Simulation summary

formula & system & functional & average distance between the defect N atom and 2 neighboring Si atoms [Å] \\
\hline
sinoite (disilicon dinitride oxide) & N-on-O antisite, q = 0, point group Cs & HSE06 at r2SCAN's lattice & 1.694 \\